First-principles data

Q: What does rVV10 give for a free-standing 2D crystal of Te2As2S [P-1] (1 ML)?
A: The cleavage energy Ecl is 0.40 J m-2.

Q: What does hybrid DFT (HSE06) give for normal spinel MgGa2O4?
A: The longitudinal sound velocity vl (polycrystalline) is 7.633 km/s, the polycrystalline shear wave velocity is 4.065 km/s and the Debye characteristic temperature from elastic data is 619.9 K.